First-principles data

r²SCAN+rVV10 with HSE06 band edges gives a tetragonal ditantalum silicide (112)/rhombohedral aluminum carbide (0001) Schottky contact (remark: this method failed a lab check: a barrier's change between two metals on one substrate) a barrier height ΦBn of 0.72 eV and a barrier height ΦBp of 1.42 eV.

r²SCAN+rVV10 predicts that a L12 NbRh3(100)/skutterudite iridium triarsenide (100) junction (remark: this method failed a lab check: work of separation) has an ideal work of separation of 3.24 J m-2.

r²SCAN+rVV10 gives a tetragonal tristrontium silicate (110)/trirutile magnesium antimonate (101) junction an ideal work of separation of 1.38 J m-2, a smallest cross-interface atomic separation of 1.90 Å and an interface dipole of -2.35 eV.

r²SCAN+rVV10 with HSE06 band edges gives P63/mmc C(0001) on R-3m CuRhO2(01-12) (remark: this method failed a lab check: a barrier's change between two metals on one substrate) a barrier height ΦBn of 1.17 eV and a barrier height ΦBp of 1.12 eV.

r2SCAN meta-GGA gives trinickel aluminide on top of β-Ga2O3(001) an interfacial energy of 0.51 J m-2.

r²SCAN+rVV10 predicts that a C49 zirconium disilicide (021)/hexagonal beryllium(10-10) junction has an ideal work of separation of 2.33 J m-2, a smallest cross-interface atomic separation of 2.10 Å and a ΔΦ (film relative to the substrate) of 0.27 eV.

r²SCAN+rVV10 gives the fluorite-structured ceria(110)–platinum(111) interface an equilibrium interface separation deq of 2.24 Å.

HSE06 hybrid DFT gives Au/β-Ga2O3 junction, Au(001) on β-Ga2O3(100), with Ge_Ga at the interface (at a coverage of 2.83 × 10¹⁴ atoms cm⁻²) (remark: a lone dopant may differ; an idealized interface; the same calculation in r2SCAN failed its lab check on Si and Ge) a −E_seg for a dopant on the Ga site in bulk β-Ga2O3, with E_seg = E(main interface site) − E(bulk) of 0.56 eV, a layer-resolved substitution energy for Ga in atomic layer 4 of β-phase Ga2O3, with the main interface site as energy zero of 0.25 eV and a relative energy of the impurity substituting for Ga in the first β-Ga2O3 atomic layer, referenced to the main interface site of 0.00 eV.